the reaction Ru(acac)(CO)2* → Ru(acac)(CO)* + CO* on Ru(10-11), acac: acetylacetonate by r²SCAN+rVV10//rev-vdW-DF2 (remark: this method puts whole depositions too far uphill) -> reaction energy at infinite separation of the adsorbed species -0.54 eV
F-covered Mo(110) (8.0 F atoms per nm² on the terrace), etch step *MoOF + *F → MoOF2(g) (the Mo is an adatom, and takes F from the terrace), 1.12 nm² cell by RPBE//r²SCAN+rVV10 (remark: not checked against measurements; other bonds change too) -> E_rxn to the adsorbed product state 0.32 eV